DFT results

## CoScH3(100) (Cmcm, No. 63), 3.4 Å thick film
PET-OMat-S (machine-learned potential) results
surface energy: 1.21 J/m2

## rhodium(III) oxide(100) (Pbcn, No. 60), 14.5 Å thick film
GGA-PBEsol results
surface energy: 1.53 J/m2

## B4PAs2Sb (R3m), (11-20) surface, 8.5 Å film
HSE results
remark: doubtful: it includes the strain energy of another functional's geometry
surface energy: 1.42 J/m2

## Cu2Pd2Ba3(010) (C2/m, No. 12), 6.6 Å thick film
HSE results
remark: doubtful: it includes the strain energy of another functional's geometry
surface energy: 0.68 J/m2

## NiCoFeMn(100) (I-4m2, No. 119), 3.5 Å thick film
HSE results
remark: doubtful: it includes the strain energy of another functional's geometry
surface energy: 0.96 J/m2

## NiIrY2(110) (Fm-3m, No. 225), 4.8 Å thick film
HSE results
remark: doubtful: it includes the strain energy of another functional's geometry
surface energy: 1.14 J/m2

## Co2BaN2(101) (I4/mcm, No. 140), 5.0 Å thick film
GGA-PBEsol results
surface energy: 1.13 J/m2

## PtFe4(110) (I4/m, No. 87), 13.8 Å thick film
MACE-MPA-0 (machine-learned potential) results
surface energy: 2.44 J/m2

## HfZrTa2Si2 (I4mm), (100) surface, 5.7 Å film
HSE results
remark: doubtful: it includes the strain energy of another functional's geometry
surface energy: 2.66 J/m2

## Zn3BeSeTe3(010) (Cm, No. 8), 6.2 Å thick film
HSE results
surface energy: 0.26 J/m2

## orthorhombic cesium permanganate(001) (Pnma, No. 62), 7.9 Å thick film
r²SCAN+rVV10 results
surface energy: 0.20 J/m2

## Sc4SiTe3(100) (I4/mmm, No. 139), 14.2 Å thick film
r²SCAN results
surface energy: 0.47 J/m2